formula & symmetry & case & functional & remark & result \\
\hline
amorphous SiO$_{2}$ with 4.1 OH groups/nm² & - & Si atom (in Cl5Si2; bonded to 2 Cl and Si, and to O of the surface) of the adsorbed product of the step O-H* + Si2Cl6 → O-Si(SiCl3)Cl2* + HCl (SiCl3 = trichlorosilyl), coverage 0.69 per nm² & PBEsol ΔSCF on r²SCAN+rVV10 geometries & its lab check passed, but had no case like this; one small patch, and a learned potential made the glass; the surface is metastable, as it has a lower form; the product may have lower forms & silicon 2p3/2 ionisation energy referred to the adsorbate-free surface's vacuum level after calibration against a single measured line 108.39 eV; ΔE$_{B}$(Si 2p3/2) relative to the substrate line -0.20 eV \\
the intrinsic stacking fault on (111) in a random fcc Ir0.25Rh0.75 alloy & - & without segregation & RPBE on r²SCAN geometries & the same calculation in r2SCAN missed its lab check & stacking fault energy 231 mJ/m² \\
amorphous In-Ga-Zn oxide (In:Ga:Zn = 2:2:1) & - & O atom (neighbours Zn at 1.95 Å (which has 4 O), Ga at 1.97 Å (6 O), Zn at 2.03 Å (4 O), In at 2.24 Å (6 O); 2.54 Å from the defect) at interstitial H (charge 0; as H on metal; nearest metals Zn at 2.0 Å, Zn at 2.1 Å, Ga at 2.8 Å, Zn at 2.9 Å and Ga at 3.0 Å) & LAK on r²SCAN geometries & a learned potential made the glass; this form is never the stable one in HSE06 & A$_{iso}$(¹⁷O) -33.9 MHz; oxygen-17 principal hyperfine parameter A of smallest magnitude -24.3 MHz; ¹⁷O hyperfine tensor eigenvalue of second-largest magnitude -24.5 MHz; ¹⁷O HFC tensor principal value of greatest magnitude -52.9 MHz \\
a-In–Ga–Zn–O with cation ratio In:Ga:Zn = 1:1:2 & - & Ga atom (bonded to 4 O; 3.74 Å from the defect) at an O vacancy (charge 0; the missing O was bonded to 2 In and 2 Zn; nearest metals Zn at 1.7 Å, In at 2.2 Å, In at 2.6 Å, Zn at 3.0 Å and Ga at 3.1 Å) & HSE06 on r²SCAN geometries & such values missed their lab check; a learned potential made the glass & ⁷¹Ga quadrupolar coupling constant C_Q 22.5 MHz \\
amorphous InGaZnO4 with 6.9 OH per nm² & - & full inhibitor layer of butanethiol (bound by BuSH + OH* → C4H9S* + H2O), 1.16 nm² cell, 5.2 molecules per nm² & r²SCAN+rVV10 & one patch of a glass that a learned potential made; the slab has a lower form & ⟨d(S–Ga)⟩ for bonds to the surface 2.20 Å; ⟨d(S–In)⟩ for bonds to the surface 2.65 Å; ⟨d(S–Zn)⟩ for bonds to the surface 2.26 Å; mean q$_{B}$ of the largest adsorbed fragment of each molecule -0.42 e; change in the cell's dipole moment from the uninhibited surface (positive if its positive end points outward) 0.04 e Å \\
ligand-exchange pathway from BCl$_{3}$ + Al(CH$_{3}$)$_{3}$ to BCl$_{2}$CH$_{3}$ + Al(CH$_{3}$)$_{2}$Cl in the gas phase & - & - & r²SCAN-D4//ωB97X-D3(BJ) & not checked against measurements & enthalpy of the singlet transition state relative to the separated reactants at 298 K -4.2 kJ mol⁻¹ \\
the gas-phase reaction Al(Me-amd)I2 → AlI2 + Me-amd & - & Me-amd: N,N'-dimethylacetamidinate & RPBE//PBE0-D3(BJ) & not checked against measurements & ΔH$_{r}$(T = 298 K) 412.1 kJ mol⁻¹ \\
La$_{3}$TlC & Pm-3m & r2SCAN structure & r2SCAN & - & product of bulk resistivity and electron mean free path, ρ₀λ, for constant mean free path 34.6 ×10⁻¹⁶ Ω m² \\
tetragonal P42/nmc ZrO$_{2}$ with Ce substituting 25% of the cations & - & stress-free, one quasi-random Zr24Ce8O64 cell & r2SCAN & not checked against measurements & mean high-frequency relative permittivity 5.57 \\
gaseous SiH & - & name: silylidyne radical & CCSD(T)//ωB97X-D3(BJ) & not checked against measurements & vertical ionisation energy (VIE) 7.91 eV; electron affinity (vertical) 1.23 eV; first VDE of the corresponding monoanion 1.24 eV \\
the gas-phase ion-pair formation e⁻ + Ru(allyl)I → Ru(allyl)⁺ + I⁻ + e⁻ & - & - & ωB97M-V//ωB97X-D3(BJ) & not checked against measurements & E$_{th}$ (thermochemical, 0 K) 6.45 eV \\
monoclinic HfO2 & P21/c & interstitial Co, in its lowest form at each charge & r2SCAN & the supercell may bias an open shell's anisotropy; not checked against measurements & lowest eigenvalue of the elastic dipole tensor in charge state +2, with the Fermi level at the VBM (positive for lattice expansion) 1.0 eV; elastic dipole tensor, middle principal component, q = +2, E$_{F}$ at VBM, positive if the defect expands the lattice 7.5 eV; largest principal value of the elastic dipole tensor in charge state +2 with the Fermi level at the VBM (positive for lattice expansion) 12.1 eV \\
pseudomorphic Fe on Ru(0001) & - & - & RPBE & the same calculation in r2SCAN+rVV10 missed its lab check on wetting; a layer relaxed to another structure in this method & layer-resolved formation energy per atom, ML 2, relative to unstrained bulk metal 0.02 eV; layer-resolved formation energy per atom, ML 3, relative to unstrained bulk metal 0.17 eV \\
a-In–Ga–Zn–O with cation ratio In:Ga:Zn = 2:1:3 & - & In atom (bonded to 6 O; 3.88 Å from the defect) at an O vacancy holding one H (charge +1; as H on metal; the missing O was bonded to 1 In, 1 Ga and 2 Zn; nearest metals Ga at 1.8 Å, Zn at 2.0 Å, Zn at 2.4 Å, In at 2.6 Å and Zn at 3.5 Å) & r2SCAN & not checked against measurements; a learned potential made the glass; without the cell's charged background, about 0.2 eV higher per unit of positive charge; with the core hole its sign may differ & In 1s binding energy shift in the initial-state approximation, relative to the In mean in the pristine film 0.45 eV; defect-induced initial-state shift in the In 1s binding energy of the same atom 0.02 eV \\
Mg-substituted wurtzite BeO (16.7% cation-site substitution) & - & stress-free, one quasi-random Be40Mg8O48 cell & r2SCAN & not checked against measurements & a 2.796 Å; lattice parameter c 4.470 Å \\
Co & P6$_{3}$/mmc & cleavage fracture on a (0001) plane decorated with As_Co substitutional defects, 4.78 As per nm² or 1 per 4 primitive cells of the plane, neutral cell, cut between atomic planes 1.98 Å apart & PBEsol & - & traction at a rigid opening displacement of 2.2 Å 4.61 GPa \\
single Ag atom on unsupported pristine monolayer hexagonal BN at 6% equibiaxial tensile strain & - & - & r²SCAN+rVV10 & not checked against measurements & energy barrier for passing through the monolayer from the landing site 6.03 eV \\
pristine Pt(111) & - & HfCl4 adsorbed on a full inhibitor layer of acetic acid (bound by AcOH → C2H3O2* + ½ H2; 7.2 per nm²), less one molecule per cell,, 1.67 nm² cell & transition-state theory on rev-vdW-DF2//r²SCAN+rVV10 & not checked against measurements; with estimated vibrations & Arrhenius activation energy of molecular desorption at 250 °C 0.69 eV; log10(k$_{des}$/s⁻¹) for molecular desorption at 150 °C 8.9; log10(k$_{des}$/s⁻¹) for molecular desorption at 250 °C 10.5; log10(k$_{des}$/s⁻¹) for molecular desorption at 350 °C 11.6 \\
amorphous In-Ga-Zn oxide (In:Ga:Zn = 3:1:1) & - & Zn atom (bonded to 5 O; 3.12 Å from the defect) at interstitial H (charge -1; as a hydroxyl; nearest metals In at 2.7 Å, In at 2.8 Å, In at 2.9 Å, In at 3.0 Å and Zn at 3.1 Å) & HSE06 on r²SCAN geometries & such values missed their lab check; a learned potential made the glass; metals trap two of the electrons, and in HSE06 such forms are almost never as stable as charge +1; includes a lasting rearrangement of the glass & ⁶⁷Zn quadrupole coupling constant (C_Q) 18.8 MHz \\
gas-phase negative ion formation via e⁻ + CFCl → CF⁻ + Cl & - & - & PBE0-D3(BJ)//ωB97X-D3(BJ) & not checked against measurements & E$_{th}$ (thermochemical, 0 K) 2.88 eV \\
a-Si$_{3}$N$_{4}$ slab terminated by NH$_{2}$ (4.3 nm⁻²) and NH (4.3 nm⁻²) & - & Si2H6 adsorbed, 1.16 nm² cell & rev-vdW-DF2//r²SCAN+rVV10 & not checked against measurements; one patch of a glass that a learned potential made; the slab has a lower form & adsorption energy of the intact molecule, negative when bound -0.46 eV \\
gaseous LuF2 & - & name: lutetium difluoride & binary-encounter-Bethe (BEB) theory on Hartree-Fock orbitals with an ωB97M-V threshold & not checked against measurements; Hartree-Fock's electronic state may differ from DFT's & maximum total EI cross section 5.91 Å²; incident electron energy at maximum ionization cross section 104 eV \\
gaseous MoMeF3⁻ & - & quartet, anion of: trifluoro(methyl)molybdenum & ωB97X-D3(BJ) & - & minimum Hirshfeld atomic spin population ρ$_{s}$(F) 0.09; highest F Hirshfeld spin population 0.11 \\
N at the coincidence interface of Cu(111) with Ru(0001) & - & one solute atom per 0.72 nm², matched at 13:12 surface cells, rotated by 16.1°, Ru strained by -2.7% and -2.7% & PBEsol & the same calculation in r2SCAN missed its lab check; an idealized interface, with no sites tried inside the Ru; the conductor would break within itself first & Rice-Wang embrittlement energy per solute atom, signed negative for embrittlers and positive for cohesion enhancers, solute ending up on the Cu fracture surface 1.06 eV \\